DFT results

2H-phase MoS2 (P63/mmc) with 4.17% V-for-Mo substitution (dopant concentration 7.7×10²⁰ cm⁻³), bulk layered crystal, periodic array of neutral dopants, at the undoped r2SCAN+rVV10 lattice, no spin-orbit coupling | r2SCAN on r2SCAN+rVV10 geometries (remark: not checked against measurements) | shift of the valence band edge on doping (aligned at the host's cores) 0.086 eV | spectral weight kept by the valence band edge 97 % | share of the valence band edge on V 5.5 % | shift of the conduction band edge on doping (aligned at the host's cores) 0.040 eV | spectral weight kept by the conduction band edge 98 % | share of the conduction band edge on V 0.9 %
heavily tellurium-doped 3C-SiC (F-43m, doping concentration 1.5×10²¹ cm⁻³, 3.12% Si-site substitution), periodic array of neutral dopants, at the undoped r2SCAN lattice, site symmetry -43m, no spin-orbit coupling | TASK on r2SCAN geometries (remark: not checked against measurements; another form is close in energy, and other methods may prefer it) | shift of the valence band edge on doping (aligned at the host's cores) -0.112 eV | spectral weight kept by the valence band edge 99 % | share of the valence band edge on Te 0.8 % | shift of the conduction band edge on doping (aligned at the host's cores) -0.272 eV | spectral weight kept by the conduction band edge 98 % | share of the conduction band edge on Te 12 %
heavily phosphorus-doped 3C-SiC (F-43m, doping concentration 1.8×10²¹ cm⁻³, 3.7% Si-site substitution), periodic array of neutral dopants, at the undoped r2SCAN lattice, no spin-orbit coupling | TASK on r2SCAN geometries (remark: not checked against measurements) | shift of the valence band edge on doping (aligned at the host's cores) -0.059 eV | spectral weight kept by the valence band edge 98 % | share of the valence band edge on P 0.8 % | shift of the conduction band edge on doping (aligned at the host's cores) -0.120 eV | spectral weight kept by the conduction band edge 99 % | share of the conduction band edge on P 5.8 %
Be-doped InGaZnO4 (R3m, 6.25% of Zn sites, 7.7×10²⁰ cm⁻³), crystal with Ga and Zn in separate layers, periodic array of neutral dopants, at the undoped r2SCAN lattice, no spin-orbit coupling | TASK on r2SCAN geometries (remark: not checked against measurements) | shift of the valence band edge on doping (aligned at the host's cores) -0.034 eV | spectral weight kept by the valence band edge 89 % | share of the valence band edge on Be 0.1 % | shift of the conduction band edge on doping (aligned at the host's cores) 0.001 eV | spectral weight kept by the conduction band edge 100 % | share of the conduction band edge on Be 0.3 %
InAs (F-43m) with Te replacing 1.56% of the As atoms (2.8×10²⁰ cm⁻³), periodic array of neutral dopants, at the undoped r2SCAN+rVV10 lattice, no spin-orbit coupling | DFT-r2SCAN (remark: not checked against measurements) | shift of the valence band edge on doping (aligned at the host's cores) -0.025 eV | spectral weight kept by the valence band edge 99 % | share of the valence band edge on Te 1.0 % | shift of the conduction band edge on doping (aligned at the host's cores) -0.011 eV | spectral weight kept by the conduction band edge 100 % | share of the conduction band edge on Te 0.4 %
c-Si (Fd-3m) at a substitutional Te doping level of 3.9×10²⁰ cm⁻³ (atomic fraction 0.781%), periodic array of neutral dopants, at the undoped r2SCAN lattice, no spin-orbit coupling | HSE06 on r2SCAN geometries (remark: not checked against measurements) | shift of the valence band edge on doping (aligned at the host's cores) -0.040 eV | spectral weight kept by the valence band edge 99 % | share of the valence band edge on Te 1.1 % | shift of the conduction band edge on doping (aligned at the host's cores) -0.141 eV | spectral weight kept by the conduction band edge 80 % | share of the conduction band edge on Te 8.3 %
heavily boron-doped 3C-SiC (F-43m, doping concentration 3.0×10²¹ cm⁻³, 6.25% Si-site substitution), periodic array of neutral dopants, at the undoped r2SCAN lattice, no spin-orbit coupling | LAK on r2SCAN geometries (remark: not checked against measurements) | shift of the valence band edge on doping (aligned at the host's cores) 0.258 eV | spectral weight kept by the valence band edge 97 % | share of the valence band edge on B 2.4 % | shift of the conduction band edge on doping (aligned at the host's cores) 0.253 eV | spectral weight kept by the conduction band edge 99 % | share of the conduction band edge on B 1.0 %
SnO2 (P42/mnm) heavily doped with Br to 1.1×10²¹ cm⁻³ (2.08% substitution of O), periodic array of neutral dopants, at the undoped r2SCAN lattice, site symmetry m, no spin-orbit coupling | TASK on r2SCAN geometries (remark: not checked against measurements; another form is close in energy, and other methods may prefer it) | shift of the valence band edge on doping (aligned at the host's cores) -0.021 eV | spectral weight kept by the valence band edge 88 % | share of the valence band edge on Br 2.3 % | shift of the conduction band edge on doping (aligned at the host's cores) -0.039 eV | spectral weight kept by the conduction band edge 98 % | share of the conduction band edge on Br 1.3 %
Si3Ge (P-4m2) with N on 6.25% of the Ge sites (7.5×10²⁰ cm⁻³), ordered alloy, periodic array of neutral dopants, at the undoped r2SCAN lattice, site symmetry m, no spin-orbit coupling | TASK on r2SCAN geometries (remark: not checked against measurements; another form is close in energy, and other methods may prefer it) | shift of the valence band edge on doping (aligned at the host's cores) -0.065 eV | spectral weight kept by the valence band edge 87 % | share of the valence band edge on N 2.1 % | spin splitting of the valence band edge (minority minus majority) -0.024 eV | shift of the conduction band edge on doping (aligned at the host's cores) -0.005 eV | spectral weight kept by the conduction band edge 73 %
Si3Ge (P-4m2) with a substitutional In concentration of 7.5×10²⁰/cm³ (2.08% of Si lattice sites), ordered alloy, periodic array of neutral dopants, site beside 2 Si and 2 Ge, at the undoped r2SCAN lattice, site symmetry mm2, no spin-orbit coupling | TASK on r2SCAN geometries (remark: not checked against measurements; another form is close in energy, and other methods may prefer it) | shift of the valence band edge on doping (aligned at the host's cores) 0.166 eV | spectral weight kept by the valence band edge 90 % | share of the valence band edge on In 5.1 % | shift of the conduction band edge on doping (aligned at the host's cores) 0.048 eV | spectral weight kept by the conduction band edge 96 % | share of the conduction band edge on In 1.1 %
InGaZnO4:Sn (R3m, 25% substitution on the In site, [Sn] = 3.1×10²¹ cm⁻³), crystal with Ga and Zn in separate layers, periodic array of neutral dopants, at the undoped r2SCAN lattice, no spin-orbit coupling | HSE06 on r2SCAN geometries (remark: not checked against measurements) | shift of the valence band edge on doping (aligned at the host's cores) 0.006 eV | spectral weight kept by the valence band edge 100 % | share of the valence band edge on Sn 0.1 % | shift of the conduction band edge on doping (aligned at the host's cores) -0.544 eV | spectral weight kept by the conduction band edge 96 % | share of the conduction band edge on Sn 9.9 %
InGaZnO4:Hf (R3m, 25% substitution on the Ga site, [Hf] = 3.1×10²¹ cm⁻³), crystal with Ga and Zn in separate layers, periodic array of neutral dopants, at the undoped r2SCAN lattice, no spin-orbit coupling | LAK on r2SCAN geometries (remark: not checked against measurements) | shift of the valence band edge on doping (aligned at the host's cores) -0.149 eV | spectral weight kept by the valence band edge 95 % | share of the valence band edge on Hf 0.7 % | shift of the conduction band edge on doping (aligned at the host's cores) 0.060 eV | spectral weight kept by the conduction band edge 95 % | share of the conduction band edge on Hf 2.5 %
Hf-doped InGaZnO4 (R3m, 6.25% of In sites, 7.7×10²⁰ cm⁻³), crystal with Ga and Zn in separate layers, periodic array of neutral dopants, at the undoped r2SCAN lattice, site symmetry 3m, no spin-orbit coupling | DFT-r2SCAN (remark: not checked against measurements; another form is close in energy, and other methods may prefer it) | shift of the valence band edge on doping (aligned at the host's cores) 0.004 eV | spectral weight kept by the valence band edge 99 % | share of the valence band edge on Hf 0.0 % | shift of the conduction band edge on doping (aligned at the host's cores) 0.025 eV | spectral weight kept by the conduction band edge 99 % | share of the conduction band edge on Hf 0.7 %
InGaZnO4 (R3m) with Tl on 25% of the Ga sites (3.1×10²¹ cm⁻³), crystal with Ga and Zn in separate layers, periodic array of neutral dopants, at the undoped r2SCAN lattice, no spin-orbit coupling | LAK on r2SCAN geometries (remark: not checked against measurements) | shift of the valence band edge on doping (aligned at the host's cores) 0.029 eV | spectral weight kept by the valence band edge 94 % | share of the valence band edge on Tl 0.3 % | shift of the conduction band edge on doping (aligned at the host's cores) -0.347 eV | spectral weight kept by the conduction band edge 95 % | share of the conduction band edge on Tl 15 %
cubic In2O3 (space group Ia-3) in which Sc replaces 3.12% of the In atoms (9.5×10²⁰ cm⁻³), periodic array of neutral dopants, site beside 6 O, at the undoped r2SCAN lattice, site symmetry 2, no spin-orbit coupling | DFT-r2SCAN (remark: not checked against measurements; another form is close in energy, and other methods may prefer it) | shift of the valence band edge on doping (aligned at the host's cores) -0.002 eV | spectral weight kept by the valence band edge 96 % | share of the valence band edge on Sc 0.1 % | shift of the conduction band edge on doping (aligned at the host's cores) 0.094 eV | spectral weight kept by the conduction band edge 98 % | share of the conduction band edge on Sc 0.6 %
SiGe (F-43m) with a substitutional aluminum concentration of 1.5×10²¹ cm⁻³ (6.25% of the silicon sublattice), ordered alloy, periodic array of neutral dopants, at the undoped r2SCAN lattice, no spin-orbit coupling | DFT-r2SCAN (remark: not checked against measurements) | shift of the valence band edge on doping (aligned at the host's cores) 0.165 eV | spectral weight kept by the valence band edge 95 % | share of the valence band edge on Al 3.1 % | shift of the conduction band edge on doping (aligned at the host's cores) 0.098 eV | spectral weight kept by the conduction band edge 98 % | share of the conduction band edge on Al 1.8 %